Computed values

Crystal & Theory & Theoretical largest eigenvalue gap in the neighborhood of the Fermi level [eV] & Theoretical HOMO-LUMO energy gap ΔE_HL [eV] & experiment \\
\hline
zinc blende aluminium nitride & HSE & 4.529 & 4.529 & band gap 5.34 eV (zinc blende, indirect) \\